Computed values

crystal & space group & case & theory & result \\
\hline
YNi$_2$B$_2$ & Fddd & under uniaxial strain of -1% in the [001] direction & PBEsol & average DOS within approximately ±0.2 eV of the Fermi level 0.518 states/eV per atom; energy relative to the unstrained structure 0.338 meV/atom; uniaxial stress (tension positive) -1.116 GPa \\
LaN$_2$ & Fm$\bar{3}$m & - & HSEsol & average DOS within approximately ±0.2 eV of the Fermi level 0.982 states/eV per atom; Fermi-surface average of v$_F$ 4.084 10⁵ m/s \\
Ir$_3$PtAl$_4$ & R$\bar{3}$m & - & TM & average DOS within approximately ±0.2 eV of the Fermi level 0.721 states/eV per atom \\
Mo$_4$Al$_3$ & Fmmm & - & HISS & average DOS within approximately ±0.2 eV of the Fermi level 0.410 states/eV per atom \\